First-principles data

Formula, Symmetry, System, Theory, Remark, Result
amorphous 1:2:1 indium-gallium-zinc oxide, -, "O atom (bonded to 1 In and 2 Ga at 1.82 to 2.10 Å), defect-free quenched configuration #6", r2SCAN meta-GGA, such values missed their lab check; a learned potential made the glass, quadrupole coupling C_Q of ¹⁷O 5.59 MHz; field-gradient asymmetry η 0.43
(101) surface of α-cristobalite SiO2 with 4.9 Q³ silanols/nm², -, "gain peak (mostly the O-H stretch of hydrogen-bonded OH bonded to Si; the lower in wavenumber of 2 such) in the infrared difference spectrum (after less before, reacting groups only, field normal to the surface, 20 cm-1 line width) of the step O-H* + Mo(NMe2)4 → O-Mo(NMe2)3* + HNMe2, supercell cross-section 1.6 nm²", r2SCAN+rVV10, such values missed their lab check in r2SCAN+rVV10; the product may have lower forms, harmonic wavenumber 3016 cm-1
adsorbate-free amorphous Al2O3, -, "one impact of a neutral 50 eV Ar atom, incidence along the surface normal, impact parameter 0.83 Å with respect to O at 1.5 Å depth and 1.21 Å with respect to Al at 1.9 Å depth, surface temperature 0 K, depth counted downward from the top host atom", r2SCAN molecular dynamics, "one trajectory, not a mean; a learned potential made the glass", kinetic energy of the slab (at 26.5 fs) 20.85 eV; kinetic energy of the slab (at 36.1 fs) 23.14 eV; kinetic energy of the slab (at 70.1 fs) 15.65 eV; kinetic energy of the slab (at 113.7 fs) 14.72 eV; kinetic energy of the slab (at 217.4 fs) 18.06 eV; kinetic energy of the slab (at 298.7 fs) 12.66 eV
monoclinic HfO2, P21/c, "W on Hf's site next to a vacancy of O, charge 0, spin 1, on the O site with 4 Hf at a mean 2.20 Å, about C1 symmetry, nucleus: W with 6 O at 2.06 to 2.19 Å, part of the defect and with the most spin", HSE06 hybrid DFT, -, net spin on the atom (in its Voronoi cell) 1.611 electrons; net s spin on the atom (in its PAW sphere) 0.091 electrons; net p spin on the atom (in its PAW sphere) 0.006 electrons; net d spin on the atom (in its PAW sphere) 1.453 electrons; net f spin on the atom (in its PAW sphere) 0.001 electrons
diamond cubic Si, Fd-3m, "Al on Si's site next to interstitial Fe, net spin 4 μB at charge +1 and 3 μB at charge 0", HISS, such values missed their lab check, vertical emission energy if radiative (electron capture at charge +1) 1.03 eV; vertical photoionization energy (electron release from charge 0) 1.24 eV; vertical emission energy if radiative (hole capture at charge 0) 0.18 eV; vertical photoionization energy (hole release from charge +1) 0.39 eV
amorphous In-Ga mixed oxide with a molar In-to-Ga ratio of 3:1, -, hydroxyl's O at interstitial H (charge +1), r2SCAN with half a core hole, such values missed their lab check; a learned potential made the glass; some sites aren't minima in HSE06; some sites include a lasting rearrangement of the glass, "onset of the O K-edge absorption (where the cross-section reaches 0.25 Mb, with 1 eV broadening, calibrated to ZnO's measured peak, mean over the 3 sites where it's bonded to 1 In and 1 Ga) 533.35 eV; centroid of the O K-edge absorption (over 528 to 548 eV, with 1 eV broadening, calibrated to ZnO's measured peak, mean over 33 sites) 539.94 eV; centroid of the O K-edge absorption (over 528 to 548 eV, with 1 eV broadening, calibrated to ZnO's measured peak, lowest of 33 sites) 539.37 eV; centroid of the O K-edge absorption (over 528 to 548 eV, with 1 eV broadening, calibrated to ZnO's measured peak, highest of 33 sites) 540.87 eV; scatter (1σ) of the centroid of the O K-edge absorption (over 33 sites) 0.34 eV; centroid of the O K-edge absorption (over 528 to 548 eV, with 1 eV broadening, calibrated to ZnO's measured peak, mean over the 9 sites where it's bonded to 2 In and 1 Ga) 540.16 eV"
gas-phase protolysis Ni(CH2CHCH2)Cp + H2O2 → Ni(OOH)Cp + CH3CHCH2, -, -, transition-state theory with Eckart tunneling on r2SCAN-D4//ωB97X-D3(BJ), "the same calculation in ωB97M-V missed its lab check on rates; needs a change of spin, so may be far slower; another path, which needs no crossing of spins, may set the rate", "log10 of the rate constant in cm³ molecule⁻¹ s⁻¹ (100 °C, triplet path, high-pressure limit) -22.6; log10 of the rate constant in cm³ molecule⁻¹ s⁻¹ (200 °C, triplet path, high-pressure limit) -20.6; log10 of the rate constant in cm³ molecule⁻¹ s⁻¹ (300 °C, triplet path, high-pressure limit) -19.2; log10 of the rate constant in cm³ molecule⁻¹ s⁻¹ (400 °C, triplet path, high-pressure limit) -18.3"
the reaction CH3CH(CH3)OH* → CH3C(CH3)OH* + H* on Ru(0001) precovered with 0.6 cymene per nm², -, "1.59 nm² cell, cymene: p-cymene", r2SCAN+rVV10//rev-vdW-DF2, the same calculation in rev-vdW-DF2 missed its lab check on clean surfaces' barriers, activation barrier from the adsorbed reactant 0.83 eV
CCCHO(ads) → CHCC(ads) + O(ads) on the Rh(100) surface, -, -, rev-vdW-DF2, not checked against measurements, reaction energy (each species adsorbed separately) 0.50 eV
bare Pt(111) substrate, -, "ordered monolayer of the carboxylic acid C13H23F3O2 (R-COOH → RCOO* + ½ H2, R = 12,12,12-trifluorododecyl), 5 molecules per square nanometre, with 1 in the computational cell", rev-vdW-DF2, this kind of calculation missed its lab check; such changes were mostly too negative, change in work function on coating -0.34 eV
alpha-gallium nitride, -, "Na substituting for Ga, charge +1, C3v symmetry, local vibrational mode: the 3rd highest of 3, mostly of atoms other than the defect's Na, in a phonon gap", PBEsol at r2SCAN's lattice, "its lab check passed, but had no case like this; the ground state's spin is unsure", harmonic wavenumber 440 cm-1
"ZrO2(-111) (monoclinic, hydroxylated, bridging OH at 4.5 nm⁻²)", -, "I atom (bonded to Zr of the surface; accepting 2 H bonds from O) of reacted HI (split into I (on Zr) and H (on O)), adsorption density 0.75 nm⁻²", HSE06 ΔSCF on r2SCAN+rVV10 geometries, "its lab check passed, but had no case like this; other products may be lower", "core-level I 3d5/2 binding energy (from the vacuum level of the adsorbate-free surface, calibrated to one measured line) 623.71 eV"
CuAu-ordered AlGaAs2, P-4m2, "Pd interstitial defect, ordered alloy", DD-RSH-CAM, a lower state may be missing; a further charge may be stable; this method missed its lab check, highest stable charge 1 e; lowest stable charge 0.00 e
substitutional chlorine impurity (Cl_O) in amorphous In-Ga-Zn-O of composition In:Ga:Zn = 3:2:1, -, "first shell of the O site before the defect is introduced: Ga at 1.82 Å, Zn at 1.88 Å, In at 2.14 Å", DD-PBE0, a learned potential made the glass; not checked against measurements; one site in one model, "Fermi level, counted upwards from the conduction band minimum, at which the ion takes two electrons and parts into a neutral O vacancy and a distant ion (charge +1) 0.14 eV"
rutile GeO2, P42/mnm, "Ir on Ge's site, in its lowest form at each charge", HSE06 hybrid DFT, the supercell may bias an open shell's anisotropy; not checked against measurements, lowest principal value of the elastic dipole (positive if it expands the crystal) (charge 0) 4.8 eV; middle principal value of the elastic dipole (positive if it expands the crystal) (charge 0) 6.0 eV; highest principal value of the elastic dipole (positive if it expands the crystal) (charge 0) 13.8 eV
amorphous Ga-Zn mixed oxide with a molar Ga-to-Zn ratio of 1:5, -, "O atom (bonded to 4 Zn; 3.57 Å from the defect) at interstitial H (charge +1; as a hydroxyl; nearest metals Zn at 2.4 Å, Zn at 2.5 Å, Zn at 2.6 Å, Zn at 2.8 Å and Zn at 2.8 Å)", HSE06 on r2SCAN geometries, such values missed their lab check; a learned potential made the glass, quadrupole coupling C_Q of ¹⁷O -2.43 MHz